{"formula": "Y4Pt2Ga5", "sg": "P2/m", "xc": "r2SCAN", "D(E_F) with spin-orbit interaction [per eV per atom]": 0.51}